Calculated properties

| Formula | Space group | Theory | Volume [Å³ per atom] |
|---|---|---|---|
| PbZn4Te2Se3 | Cm | PET-OMAD-S (machine-learned potential) | 27 |